According to r²SCAN, Ca₂MgS₆U [P2₁/c] has a mean Bader charge (Ca) of 1.55 e, a mean Bader charge (Mg) of 1.70 e, a mean Bader charge (U) of 2.19 e and a mean Bader charge (S) of -1.17 e.

At the r2SCAN+rVV10 level, In₃Sc₃Se₈Ti [R3̄m] shows a formation energy of -1.3 eV per atom.

At the r2SCAN shifted to the HSE06 gap level, As₄Ca₃Cu₂Mn₂ [P3̄m1] shows a theoretical onset above band gap of 1.05 eV, an onset of direct absorption at 10 per μm of 2.20 eV, a direct absorption at 589 nm of 8.0 per μm and an efficiency of an ideal solar cell 0.5 μm thick by direct absorption of 5.6 %.

According to r2SCAN+rVV10, KAgPu2Cl8 [P2/m] has a formation energy of -2.1 eV per atom.